DFT results

Ni3OF5 (Pmn2_1) by HSE -> largest sphere-integrated Ni moment magnitude 1.80 μ_B, largest sphere-integrated O moment magnitude 0.81 μ_B
Lu2CrH6 (Fm-3m) by r²SCAN -> r²SCAN energy gap without spin-orbit interaction 0.92 eV
CaMo2O2(PO4)2 (C2/c) by r2SCAN+U -> C11 194 GPa, C12 97.7 GPa, C13 70.5 GPa, C22 239 GPa, C23 75.2 GPa, C33 204 GPa
CaAgAs (P2_1/m) by r²SCAN -> 4d orbital population per Ag atom (occupied states) 9.9, occupied Ag 4d band center relative to the Fermi level -5.22 eV, 4s orbital population per As atom (occupied states) 1.8, occupied As 4s band center relative to the Fermi level -11.25 eV, 4p orbital population per As atom (occupied states) 4.7, occupied As 4p band center relative to the Fermi level -2.89 eV
Ag2AuIn (F-43m) by r²SCAN -> absorption cross section per unit volume of a small sphere in water from 400 to 700 nm 23 μm²/μm³, absorption cross section per unit volume of a small sphere in water from 700 to 1350 nm 1.1 μm²/μm³
C7H8AgN3O4 (P-1) by r2SCAN+rVV10 -> density of states effective mass for electrons 5.2 m0, effective density of states at the conduction band edge at room temperature 3e+20 cm^-3, spacing of the two lowest CBs 0.04 eV, hole effective mass mp* 12 m0, hole DOS mass mdh 12 m0, effective density of states in the valence band at room temperature 1e+21 cm^-3
Fe2Rh (I4/mmm) by r²SCAN -> magnetic moment per atom 2.34 μ_B/atom
Ba2Cu5Al5 (Amm2) by r²SCAN -> 5p orbital population per Ba atom (occupied states) 6.0, occupied Ba 5p band center relative to the Fermi level -13.69 eV, 3d orbital population per Cu atom (occupied states) 9.8, occupied Cu 3d band center relative to the Fermi level -3.27 eV, 3p orbital population per Al atom (occupied states) 2.8, occupied Al 3p band center relative to the Fermi level -3.06 eV